First-principles data

Ag3SF2 (Immm), (010) surface, 9.8 Å film by DFT (r2SCAN) → surface energy 0.40 J/m²
Pt4Rh (10-11) (R-3m), film thickness 4.8 Å by DFT (r2SCAN) → surface energy 1.99 J/m²